Formula  Space group  Case  Method  Remark  Hole eff. mass (directional harmonic avg.) [m₀]
Ta₂NiO₆  P-1, #2  -2% biaxial strain in the (001) plane  DFT (PBEsol)  doubtful  4.565